Computed values

DFT (r2SCAN) predicts that a neutral Si-site vacancy in LaNiSi$_{2}$ (Cmcm) (Si-rich growth conditions, 4c site at fractional coordinates (0, 0.46, 0.25)) has a formation energy before relaxation of 2.04 eV and a Δμ$_{tot}$ of 0.0 Bohr magnetons.